Computed values

α-cristobalite SiO2(101) surface with 4.9 single silanol groups/nm², reaction O-H* + Si(OMe)4 + H2O → O-Si(OMe)3* + MeOH + H2O (first ligand exchange), 1.63 nm² supercell
functional: r2SCAN+rVV10
zero-point correction to the co-adsorption energy of both molecules before reaction: 0.13 eV
ΔE_ZPE of reaction, separated products minus separated reactants: -0.03 eV

amorphous Si3N4 with surface concentrations [F] = 4.3 nm⁻² and [NH] = 4.3 nm⁻², etch step (*N)2(*NH)SiF + HF(g) + NH3(g) → (*N)2SiF2···*NH2 + NH3(g) (HF adding across the Si-N back bond (to *NH), with NH3 as the proton's relay), Si with F at 1.59 Å and N at 1.69, 1.80 and 1.84 Å in the initial state, 1.16 nm² per cell
functional: r2SCAN+rVV10
remark: one patch of a glass that a learned potential made; one site of one small amorphous model; the surface is metastable, as it has a lower form
ΔZPE for co-adsorption of both molecules prior to reaction: 0.17 eV